Ag4Al3 (I4mm, #107) was studied in r2SCAN, where its lattice constant a equals 2.857 Å, its lattice constant c equals 28.49 Å, its density equals 7.318 g/cm³, its mean distance to the nearest neighbour equals 2.819 Å, its shortest distance from Ag to its first shell of neighbours equals 2.789 Å and its longest distance from Ag to its first shell of neighbours equals 2.952 Å.
CuFe2Ru9 (P4/mmm, #123) was studied in rMS-RPBEl (remark: doubtful: it includes the strain energy of another functional's geometry), where its formation energy equals 0.22 eV per atom.
Within PBEsol, AlCl4Hg2Tl (Cm, #8) (remark: doubtful: the k-points may have missed a band edge, or a crossing of bands) is found to have a mean electron effective mass of 0.70 electron masses.
Within PET-OMat-S (machine-learned potential), CoMg2Sc2 (I4/mmm, #139) (4 GPa) is found to have a volume of 18.9 Å³ per atom.
Within PET-MAD-S 1.6+D3(BJ) (machine-learned potential), S4Se2Sn2Zr (C2/m, #12) (under biaxial strain of +3% in the (001) plane) is found to have an energy relative to the unstrained cell of 17.52 meV/atom and a mean in-plane stress, positive in tension of 3.775 GPa.
Within PBEsol, NbNi2Al8 (Immm) (+4.5% biaxial strain in the (100) plane) is found to have an energy relative to the unstrained cell of 31.86 meV/atom and a mean in-plane stress, positive in tension of 7.354 GPa.
Within HSE06+D3, α-tetrafluoromethane (C2/c, #15) (4 GPa) is found to have a computed smallest direct gap of 12.65 eV.
α-zirconium monosilicide (Pnma, #62) was studied in LDA, where its computed band gap equals 0.00 eV. Measurements on ZrSi (Pnma) find a band gap of 0 eV (B27, metallic, no gap).
R-niobia (uniaxial [001] strain of +2.4%) was studied in HSE06, where its computed band gap equals 4.03 eV. In the lab, unstrained Nb2O5 (phase not stated) shows a band gap of 3.49 eV.
Within HSE06@PBE, ordered Cs0.5Rb0.5H (P4/mmm, #123) is found to have a computed band gap of 3.52 eV.
Na2SnI4 (Cmmm) was studied in LDA, where its elastic Debye temperature equals 137.4 K.
MgHg2S3 (Cm) (Cm order) was studied in PBEsol, where its onset of strong absorption (10 per μm) equals 1.989 eV, its reflectance at 589 nm equals 25.13 %, its refractive index at 589 nm equals 2.902, its extinction coefficient at 589 nm equals 0.528, its refractive index at 193 nm equals 2.234 and its extinction coefficient at 193 nm equals 1.479.
Within PET-OMat-S (machine-learned potential), N3TiVZr (P3m1, #156) (under biaxial strain of +2.4% in the (0001) plane) is found to have an energy relative to the unstrained cell of 11.68 meV/atom and a mean in-plane stress, positive in tension of 7.857 GPa.
S3Se5VW3 (P3m1, #156) was studied in rev-vdW-DF2, where its volume equals 19.4 Å³ per atom.
Within r2SCAN, HfPt4Sb4Ti2 (C2, #5) is found to have a volume of 21.8 Å³ per atom.
Sr2CoH5 (I4mm) (on the lattice of Sr2IrH5) was studied in MACE-MPA-0 (machine-learned potential), where its shear modulus (Hill average) equals 25.41 GPa, its Young's modulus (Hill average) equals 60.58 GPa, its elastic constant C11 equals 65.68 GPa, its elastic constant C12 equals 24.64 GPa, its elastic constant C13 equals 10.09 GPa and its elastic constant C33 equals 74.27 GPa.